First-principles data

1. first intermediate in the aqueous cleavage of the Si-O bond of Si-OH at a corner of the cube Si8O12, whose other corners bear H (a cluster model of SiO2) by H3PO4, 3 further explicit waters, etchant at 1 mol/L, associative path; at this point: adduct: B3LYP-D4/C-PCM Si-O bond distance (bond to the leaving group) 1.676 Å